* low-density a-InGaZnO<sub>4</sub> (ρ = 4.75 g/cm³), O atom (bonded to 2 In, 1 Ga and 1 Zn at 1.88 to 2.31 Å), quenched, defect-free, sample ID 2: r²SCAN (remark: such values missed their lab check; a learned potential made the glass) quadrupole coupling C_Q of ¹⁷O -2.39 MHz, field-gradient asymmetry η 0.80
* amorphous SiO2 with 4.1 OH per nm², reaction C5H9O2* + H* → tBuCOOH at a full inhibitor layer of pivalic acid (bound by tBuCOOH + OH* → C5H9O2* + H2O; 2.8 per nm²), 1.45 nm² cell: ωB97M-V//r²SCAN+rVV10 (remark: r2SCAN+rVV10 missed its lab check on layers' densities and losses; one patch of a glass that a learned potential made; the slab has a lower form) reaction energy (to the adsorbed products) 1.19 eV, reaction energy (to the separated products) 2.05 eV, desorption energy of the gaseous product 0.86 eV